{"formula": "TiW5Cu2", "sg": "#115", "xc": "HSE12s", "calculated Eg [eV]": 0.00}
{"formula": "B3AlNAs3", "sg": "#38", "xc": "hybrid DFT (HSE06)", "calculated Eg [eV]": 0.65}
{"formula": "LiZrRhSn", "sg": "#216", "xc": "hybrid DFT (HSE06)", "calculated Eg [eV]": 1.76}
{"formula": "Cu2CdSiTe4", "sg": "#31", "xc": "DFT (PBEsol)", "calculated Eg [eV]": 0.42}
{"formula": "ScHfRuCo", "sg": "#216", "case": "(110) surface plane, 4.4 Å thick", "xc": "DFT (r2SCAN)", "calculated Eg [eV]": 0.00}
{"formula": "barium fluosilicate", "sg": "#225", "case": "(110) surface plane, 6.0 Å thick", "xc": "r2SCAN-L", "calculated Eg [eV]": 5.95}
{"formula": "PtPdNi2Si2", "sg": "#99", "xc": "hybrid DFT (HSE06)", "calculated Eg [eV]": 0.00}
{"formula": "HfTi2Te5Se", "sg": "#9", "xc": "HSE06+D3(BJ)", "calculated Eg [eV]": 0.00}
{"formula": "Ag2BiF8", "sg": "#12", "xc": "SCAN+rVV10", "calculated Eg [eV]": 0.00}
{"formula": "SnGeSeTe", "sg": "R3m", "xc": "HSE06@PBE", "calculated Eg [eV]": 0.63}
{"formula": "Cs3RbPd2H8", "sg": "#81", "xc": "SCAN", "calculated Eg [eV]": 3.24}
{"formula": "CdZn3Se2Te2", "sg": "#8", "case": "(010) surface plane, 10.5 Å thick", "xc": "DFT (r2SCAN)", "calculated Eg [eV]": 2.01}